Crystal, Symmetry, Functional, Compression modulus [GPa]
PrLa3O4Cl4, #107, MACE-MPA-0 (machine-learned potential), 70
ordered PdGe0.5Si0.5, #26, MACE-MPA-0 (machine-learned potential), 123